Simulation summary

InGaZnO$_{4}$ in a low-density amorphous state at 5.53 g/cm³, O atom (bonded to 2 In and 1 Zn; 3.48 Å from the defect) at interstitial H (charge -1; as a hydroxyl; nearest metals Zn at 2.4 Å, In at 2.5 Å, In at 2.5 Å, In at 2.6 Å and Ga at 2.9 Å)
functional: DFT (r2SCAN)
remark: such values missed their lab check; a learned potential made the glass; it may ionize in a larger cell; metals trap two of the electrons, and in HSE06 such forms are almost never as stable as charge +1
¹⁷O quadrupolar coupling constant C_Q: 5.16 MHz
electric-field-gradient (EFG) asymmetry η: 0.10